Within transition-state theory on HSE06-D3(BJ)//r2SCAN+rVV10 with a CCSD(T) cluster correction, the etch step (*Si)(*SiH)2SiF + HF(g) + HF(g) → (*Si)(*SiH)SiF2 + *SiH2 + HF(g) (HF breaking the Si-Si chain bond, with a second HF as the proton's relay) on Si(110), with one H on each top Si atom (1.25 nm² cell) (remark: r2SCAN+rVV10 missed its lab check on barriers; a lower path may exist) is found to have a log10 k (k in s⁻¹, reaction from the adsorbed state, 25 °C) of -30.1, a log10 k (k in s⁻¹, reaction from the adsorbed state, 250 °C) of -12.3 and a log10 k (k in s⁻¹, reaction from the adsorbed state, 600 °C) of -2.9. Within transition-state theory on HSE06-D3(BJ)//r2SCAN+rVV10, the reaction O-H* + Si(nPr)Cl3 → O-Si(nPr)Cl2* + HCl (first ligand exchange) on α-cristobalite SiO2(101) with 4.9 single silanols per nm² (1.63 nm² cell) (remark: r2SCAN+rVV10 missed its lab check on barriers; a higher saddle may lie on the way) is found to have a log10 of the surface reaction rate constant in s⁻¹, starting from the adsorbed state, at 300 °C of 3.7 and a log10 of the surface reaction rate constant in s⁻¹, starting from the adsorbed state, at 400 °C of 4.8. The reaction O-H* + MoO2Cl2 → O-MoO2Cl* + HCl (first ligand exchange) on Si0.5Ge0.5(100), with OH on each dimer's Si and H on its Ge, on alternate sides of the row (in-plane supercell area 1.22 nm²) was studied in transition-state theory on r2SCAN+rVV10 (remark: this method missed its lab check on barriers; one random arrangement of the alloy), where its log10 of the surface reaction rate constant in s⁻¹, starting from the adsorbed state, at 300 °C equals 8.1 and its log10 of the surface reaction rate constant in s⁻¹, starting from the adsorbed state, at 400 °C equals 8.8.